Computed values

Compound, Space group, Theory, Electronic DOS at the Fermi energy [per eV per atom]
BaIrSn2Ge, I4mm, r2SCAN meta-GGA, 0.40
Ni3Cu3Zn2, Pmmm, r2SCAN meta-GGA, 0.39
SrLa2Pd9, R-3m, r2SCAN meta-GGA, 0.40
Y₂Cu₃, "Cmcm, #63", r2SCAN meta-GGA, 0.60
Y5InGe2, I4/mcm, r2SCAN meta-GGA, 0.52
Sc6Ir5Cu, Immm, r2SCAN meta-GGA, 0.39
LaRh2GaP, P4/nmm, r2SCAN meta-GGA, 0.68
NbFe4Au, F-43m, r2SCAN meta-GGA, 0.95